Calculated properties

Crystal; Symmetry; Case; Functional; Remark; Lowest frequency of resonant phonon scattering, identified from phase shifts, sharp or broad [THz]
4H-SiC; P6_3mc, #186; substitutional H impurity at the C site (H_{C}), 4H polytype, H displaced from the quasi-cubic C site, q = +1; HSE06 (partly with r2SCAN force constants) + T-matrix; "not checked against measurements; the defect's scattering is probably a little low; a charged defect's resonance can depend on the cell's size; from a small supercell, whose images affect the defect strongly; rough, as an atom is too loosely held to be harmonic"; 3.7